Calculated properties

- MnFe6Ni(10-10) slab in P-6m2: DFT (r2SCAN) surface energy per unit area 2.04 J m-2
- B8O3S6 in C2: r2SCAN+rVV10 volume 14.1 Å³/atom